Calculated properties

Calculations on V$_5$W$_3$O$_{20}$ in P1 with r2SCAN+U yield a mean Bader charge on vanadium atoms of 2.25 e, a mean Bader charge on tungsten atoms of 3.19 e and a mean Bader charge on oxygen atoms of -1.04 e. With r2SCAN+rVV10, we obtain for Cs$_2$RbAg$_3$Sb$_2$ in R$\bar{3}$m a mean Bader charge on cesium atoms of 0.69 e, a mean Bader charge on rubidium atoms of 0.79 e, a mean Bader charge on silver atoms of -0.22 e and a mean Bader charge on antimony atoms of -0.75 e.